Computed values

[r2SCAN0] triclinic Sr₈LaZr₇O₂₄ (space group P1̄) (remark: the magnetic order is undecided): maximum on-site magnetic moment = 0.23 μB, Js = 0.02 T, energetic preference for ferromagnetism over the lowest-lying alternative ordering = 0.0 meV per magnetic atom
[r2SCAN+U+rVV10] rhombohedral Mg₈Mn₃O₁₁ (space group R3̄m): maximum on-site magnetic moment = 4.23 μB, Js = 0.00 T, energetic preference for ferromagnetism over the lowest-lying alternative ordering = -50 meV per magnetic atom
[r2SCAN+rVV10] rhombohedral Mn₃CoSi₄ (space group R3): maximum on-site magnetic moment = 2.08 μB, Js = 0.79 T, spin polarization ratio at the Fermi energy (absolute value) = 62 %, energetic preference for ferromagnetism over the lowest-lying alternative ordering = 24 meV per magnetic atom
[r²SCAN] hexagonal Eu₂Co₂I (space group P6₃/mmc) (remark: the magnetic order is undecided): maximum on-site magnetic moment = 6.91 μB, Js = 1.06 T, spin polarization ratio at the Fermi energy (absolute value) = 63 %, energetic preference for ferromagnetism over the lowest-lying alternative ordering = -134 meV per magnetic atom